When Ga₂AsP(100) [zincblende (110)] on AgScO₂(011̄2) is calculated with r2SCAN+rVV10, the work of separation W_sep is 0.878 J m⁻², the minimum atom–atom distance between film and substrate is 1.63 Å and the interface dipole Δ is 1.20 eV.
We ran r2SCAN+rVV10 on nickel(111) on Nb₃Pt(111) and found that its work of separation W_sep is 4.14 J m⁻², its minimum atom–atom distance between film and substrate is 2.35 Å and its CPD is 1.11 eV.
We ran r2SCAN+rVV10 on a two-layer SnSeS slab and found that its kn is 43.5 GPa/nm, its interlayer shear stiffness is 15.7 GPa/nm and its vertical separation Δz from the lower layer's top atom to the upper layer's bottom atom is 3.07 Å.
When Pd₅B₂(201) on lithium(110) is calculated with r2SCAN+rVV10, the work of separation W_sep is 2.67 J m⁻², the minimum atom–atom distance between film and substrate is 2.36 Å and the CPD is 1.59 eV.